Simulation summary

| crystal | system | method | remark | result |
|---|---|---|---|---|
| an adlayer of atomic H on Al/Ru-terminated RuAl(110) | 1.01 nm² cell | optB88-vdW//rev-vdW-DF2 | not checked against measurements | mean formation energy per adsorbate (1.0 per nm², against H2(g)) -0.60 eV; mean formation energy per adsorbate (3.9 per nm², against H2(g)) -0.64 eV; mean formation energy per adsorbate (7.9 per nm², against H2(g)) -0.66 eV; mean formation energy per adsorbate (9.9 per nm², against H2(g)) -0.59 eV; mean formation energy per adsorbate (11.8 per nm², against H2(g)) -0.54 eV; mean formation energy per adsorbate (13.8 per nm², against H2(g)) -0.51 eV |
| Al(CH3)-covered Cu(111) | 0.9 nm² of surface per periodic cell | optB88-vdW//rev-vdW-DF2 | not checked against measurements | mean formation energy per adsorbate (1.1 per nm², against Al(s), CH4(g) and H2(g)) -0.22 eV; mean formation energy per adsorbate (4.4 per nm², against Al(s), CH4(g) and H2(g)) -0.27 eV; mean formation energy per adsorbate (6.7 per nm², against Al(s), CH4(g) and H2(g)) -0.30 eV; mean formation energy per adsorbate (7.8 per nm², against Al(s), CH4(g) and H2(g)) -0.25 eV; mean formation energy per adsorbate (8.9 per nm², against Al(s), CH4(g) and H2(g)) -0.09 eV; mean formation energy per adsorbate (10.0 per nm², against Al(s), CH4(g) and H2(g)) 0.00 eV |
| CH-covered Ru(10-15) | 1.35 nm² of surface per periodic cell | RPBE//rev-vdW-DF2 | - | mean formation energy per adsorbate (0.7 per nm², against CH4(g) and H2(g)) 0.87 eV; mean formation energy per adsorbate (3.0 per nm², against CH4(g) and H2(g)) 0.82 eV; mean formation energy per adsorbate (5.9 per nm², against CH4(g) and H2(g)) 0.99 eV; mean formation energy per adsorbate (8.9 per nm², against CH4(g) and H2(g)) 1.11 eV; mean formation energy per adsorbate (11.8 per nm², against CH4(g) and H2(g)) 1.19 eV; mean formation energy per adsorbate (12.6 per nm², against CH4(g) and H2(g)) 1.30 eV |
| an adlayer of CN on Si-terminated IrSi(011) (axes b < a < c) | 1.57 nm² cell | r2SCAN+rVV10//rev-vdW-DF2 | not checked against measurements; the surface itself rearranges; at best metastable in rev-vdW-DF2; may be far too high, as forms that rebuild the surface were set aside | mean formation energy per adsorbate (13.3 per nm², against CH4(g), NH3(g) and H2(g)) 3.67 eV |
| SiH adsorbate layer on the mixed Ni–Si termination of NiSi(010) (axis convention b < a < c) | 1.16 nm² of surface per periodic cell | r2SCAN+rVV10//rev-vdW-DF2 | not checked against measurements | mean formation energy per adsorbate (0.9 per nm², against SiH4(g) and H2(g)) -0.91 eV; mean formation energy per adsorbate (6.9 per nm², against SiH4(g) and H2(g)) -1.00 eV; mean formation energy per adsorbate (13.9 per nm², against SiH4(g) and H2(g)) -0.49 eV |
| O/C54-TiSi2(131) (atomic adlayer, Si/Ti-terminated surface, a < b < c) | 1.11 nm² of surface per periodic cell | RPBE//rev-vdW-DF2 | not checked against measurements; the surface itself rearranges; at best metastable in rev-vdW-DF2; may be far too high, as forms that rebuild the surface were set aside | mean formation energy per adsorbate (16.3 per nm², against O2(g)) -3.33 eV |
| N(CH3)2-covered Si/Ti-terminated Ti5Si3(0001) | 1.44 nm² of surface per periodic cell | RPBE//rev-vdW-DF2 | not checked against measurements; the surface itself rearranges; its magnetic state may differ from rev-vdW-DF2's | mean formation energy per adsorbate (4.9 per nm², against CH4(g), NH3(g) and H2(g)) 2.29 eV |
| an adlayer of NH on Ir(211) | 1.09 nm² cell | r2SCAN+rVV10//rev-vdW-DF2 | at best metastable in rev-vdW-DF2 | mean formation energy per adsorbate (12.8 per nm², against NH3(g) and H2(g)) 0.51 eV |
| an adlayer of HCOO on Mo(110) | 1.12 nm² cell | optB88-vdW//rev-vdW-DF2 | at best metastable in rev-vdW-DF2; a forced packing, past saturation | mean formation energy per adsorbate (12.5 per nm², against H2O(g), CH4(g) and H2(g)) 1.28 eV |
| SiH-covered Rh(111) | 1.01 nm² of surface per periodic cell | optB88-vdW//rev-vdW-DF2 | lies above a mixture of thinner and denser layers in rev-vdW-DF2 | mean formation energy per adsorbate (13.9 per nm², against SiH4(g) and H2(g)) -0.97 eV |
| SiH3-covered Mo/Si-terminated tetragonal MoSi2(110) | 1.25 nm² of surface per periodic cell | RPBE//rev-vdW-DF2 | not checked against measurements | mean formation energy per adsorbate (6.4 per nm², against SiH4(g) and H2(g)) -0.31 eV; mean formation energy per adsorbate (7.2 per nm², against SiH4(g) and H2(g)) -0.14 eV; mean formation energy per adsorbate (8.0 per nm², against SiH4(g) and H2(g)) 0.00 eV |
| CHC adlayer on the Si-terminated CoSi2(111) surface | 1.12 nm² of surface per periodic cell | RPBE//rev-vdW-DF2 | not checked against measurements; the surface itself rearranges; may be far too high, as forms that rebuild the surface were set aside | mean formation energy per adsorbate (15.2 per nm², against CH4(g) and H2(g)) 4.75 eV |
| an adlayer of atomic O on Sc/Si-terminated ScSi(010) (axes c < a < b) | 1.16 nm² cell | RPBE//rev-vdW-DF2 | not checked against measurements; lies above a mixture of thinner and denser layers in rev-vdW-DF2; the program warned about an electronic state | mean formation energy per adsorbate (5.2 per nm², against O2(g)) -3.67 eV; mean formation energy per adsorbate (6.9 per nm², against O2(g)) -3.71 eV |
| N(CH3)2 adlayer on the Si-terminated NiSi2(111) surface | 1.15 nm² of surface per periodic cell | rev-vdW-DF2 | not checked against measurements | mean formation energy per adsorbate (0.9 per nm², against CH4(g), NH3(g) and H2(g)) 0.87 eV; mean formation energy per adsorbate (1.7 per nm², against CH4(g), NH3(g) and H2(g)) 0.86 eV; mean formation energy per adsorbate (2.6 per nm², against CH4(g), NH3(g) and H2(g)) 0.87 eV; mean formation energy per adsorbate (3.5 per nm², against CH4(g), NH3(g) and H2(g)) 0.92 eV; mean formation energy per adsorbate (4.3 per nm², against CH4(g), NH3(g) and H2(g)) 1.04 eV; mean formation energy per adsorbate (5.2 per nm², against CH4(g), NH3(g) and H2(g)) 1.26 eV |
| NH2-covered Co/Si-terminated CoSi(100) | 1.17 nm² of surface per periodic cell | optB88-vdW//rev-vdW-DF2 | not checked against measurements | mean formation energy per adsorbate (0.9 per nm², against NH3(g) and H2(g)) -0.96 eV; mean formation energy per adsorbate (3.4 per nm², against NH3(g) and H2(g)) -0.86 eV; mean formation energy per adsorbate (5.1 per nm², against NH3(g) and H2(g)) -0.78 eV; mean formation energy per adsorbate (6.8 per nm², against NH3(g) and H2(g)) -0.60 eV |
| N(CH3)2-covered Al/Rh-terminated RhAl(110) | 1.01 nm² of surface per periodic cell | optB88-vdW//rev-vdW-DF2 | not checked against measurements | mean formation energy per adsorbate (1.0 per nm², against CH4(g), NH3(g) and H2(g)) 1.28 eV; mean formation energy per adsorbate (2.0 per nm², against CH4(g), NH3(g) and H2(g)) 1.22 eV; mean formation energy per adsorbate (3.0 per nm², against CH4(g), NH3(g) and H2(g)) 1.24 eV; mean formation energy per adsorbate (4.0 per nm², against CH4(g), NH3(g) and H2(g)) 1.21 eV; mean formation energy per adsorbate (4.9 per nm², against CH4(g), NH3(g) and H2(g)) 1.52 eV; mean formation energy per adsorbate (5.9 per nm², against CH4(g), NH3(g) and H2(g)) 1.85 eV |
| an adlayer of atomic Si on Si-terminated Mo5Si3(110) | 1.01 nm² cell | rev-vdW-DF2 | not checked against measurements; lies above a mixture of thinner and denser layers in rev-vdW-DF2 | mean formation energy per adsorbate (9.9 per nm², against SiH4(g) and H2(g)) -0.24 eV |
| CH3C overlayer on the Al-terminated (110) face of γ-TiAl | 1.37 nm² of surface per periodic cell | optB88-vdW//rev-vdW-DF2 | not checked against measurements; the surface itself rearranges | mean formation energy per adsorbate (8.8 per nm², against CH4(g) and H2(g)) 1.97 eV; mean formation energy per adsorbate (9.5 per nm², against CH4(g) and H2(g)) 2.06 eV |
| SiCl adlayer/TiSi(210) (Si-terminated, b < c < a) | 0.97 nm² of surface per periodic cell | rev-vdW-DF2 | not checked against measurements | mean formation energy per adsorbate (1.0 per nm², against SiH4(g), HCl(g) and H2(g)) -1.21 eV; mean formation energy per adsorbate (12.3 per nm², against SiH4(g), HCl(g) and H2(g)) -0.65 eV |
| Si adlayer on the Ni(111) surface | 0.85 nm² of surface per periodic cell | RPBE//rev-vdW-DF2 | not checked against measurements; lies above a mixture of thinner and denser layers in rev-vdW-DF2 | mean formation energy per adsorbate (4.7 per nm², against SiH4(g) and H2(g)) -0.57 eV; mean formation energy per adsorbate (7.1 per nm², against SiH4(g) and H2(g)) -0.57 eV; mean formation energy per adsorbate (9.4 per nm², against SiH4(g) and H2(g)) -0.61 eV |
| adlayer of Cp on Al-terminated θ-CuAl2(001) | 1.83 nm² of surface per periodic cell | optB88-vdW//rev-vdW-DF2 | not checked against measurements | mean formation energy per adsorbate (0.5 per nm², against CH4(g) and H2(g)) 4.92 eV; mean formation energy per adsorbate (1.1 per nm², against CH4(g) and H2(g)) 4.94 eV; mean formation energy per adsorbate (1.6 per nm², against CH4(g) and H2(g)) 4.93 eV; mean formation energy per adsorbate (2.2 per nm², against CH4(g) and H2(g)) 4.92 eV; mean formation energy per adsorbate (2.7 per nm², against CH4(g) and H2(g)) 4.89 eV; mean formation energy per adsorbate (3.8 per nm², against CH4(g) and H2(g)) 5.26 eV |
| CN on Si-terminated t-WSi2(112) | 1.24 nm² of surface per periodic cell | r2SCAN+rVV10//rev-vdW-DF2 | not checked against measurements | mean formation energy per adsorbate (0.8 per nm², against CH4(g), NH3(g) and H2(g)) 2.54 eV; mean formation energy per adsorbate (3.2 per nm², against CH4(g), NH3(g) and H2(g)) 2.70 eV |
| Cl adlayer on δ-Ni2Si (100) with Ni termination, indexed with b < a < c | 1.05 nm² of surface per periodic cell | r2SCAN+rVV10//rev-vdW-DF2 | not checked against measurements; the surface itself rearranges; at best metastable in rev-vdW-DF2 | mean formation energy per adsorbate (11.5 per nm², against Cl2(g)) -1.52 eV; mean formation energy per adsorbate (12.4 per nm², against Cl2(g)) -1.32 eV |
| MnP-type RhSi(011) (axes b < a < c), Si-terminated, with an atomic Rh adlayer | 1.58 nm² of surface per periodic cell | optB88-vdW//rev-vdW-DF2 | not checked against measurements; lies above a mixture of thinner and denser layers in rev-vdW-DF2 | mean formation energy per adsorbate (2.5 per nm², against Rh(s)) 0.48 eV; mean formation energy per adsorbate (5.1 per nm², against Rh(s)) 0.45 eV |
| CN adlayer on the Al-terminated Al3Ta(110) surface | 1.4 nm² of surface per periodic cell | optB88-vdW//rev-vdW-DF2 | not checked against measurements; the surface itself rearranges; at best metastable in rev-vdW-DF2; lies above a mixture of thinner and denser layers in rev-vdW-DF2; may be far too high, as forms that rebuild the surface were set aside | mean formation energy per adsorbate (8.6 per nm², against CH4(g), NH3(g) and H2(g)) 2.31 eV |
| adsorbed Cp layer on the Si-terminated TaSi2(10-12) surface | 2.04 nm² of surface per periodic cell | RPBE//rev-vdW-DF2 | not checked against measurements | mean formation energy per adsorbate (3.9 per nm², against CH4(g) and H2(g)) 7.20 eV; mean formation energy per adsorbate (4.9 per nm², against CH4(g) and H2(g)) 7.49 eV |
| an adlayer of atomic N on Ru/Si-terminated CsCl-type RuSi(110) | 0.97 nm² cell | RPBE//rev-vdW-DF2 | not checked against measurements; the surface itself rearranges | mean formation energy per adsorbate (6.2 per nm², against N2(g)) 0.39 eV; mean formation energy per adsorbate (8.2 per nm², against N2(g)) 0.43 eV; mean formation energy per adsorbate (12.3 per nm², against N2(g)) 0.52 eV; mean formation energy per adsorbate (14.4 per nm², against N2(g)) 0.64 eV; mean formation energy per adsorbate (16.5 per nm², against N2(g)) 0.71 eV |
| CH3O adlayer on the Al-terminated Al3Ti(110) surface | 1.4 nm² of surface per periodic cell | RPBE//rev-vdW-DF2 | not checked against measurements; the surface itself rearranges; at best metastable in rev-vdW-DF2 | mean formation energy per adsorbate (10.7 per nm², against CH4(g), H2O(g) and H2(g)) 0.85 eV |
| an adlayer of CH3CH(CH3)O on N/Ti-terminated TiN(100) | 1.07 nm² cell | optB88-vdW//rev-vdW-DF2 | not checked against measurements; lies above a mixture of thinner and denser layers in rev-vdW-DF2 | mean formation energy per adsorbate (1.9 per nm², against CH4(g), H2O(g) and H2(g)) 0.56 eV; mean formation energy per adsorbate (2.8 per nm², against CH4(g), H2O(g) and H2(g)) 0.51 eV |
| adlayer of WCp on W(110) | 1.14 nm² of surface per periodic cell | r2SCAN+rVV10//rev-vdW-DF2 | not checked against measurements | mean formation energy per adsorbate (0.9 per nm², against W(s), CH4(g) and H2(g)) 5.37 eV; mean formation energy per adsorbate (3.5 per nm², against W(s), CH4(g) and H2(g)) 4.77 eV; mean formation energy per adsorbate (5.3 per nm², against W(s), CH4(g) and H2(g)) 5.90 eV |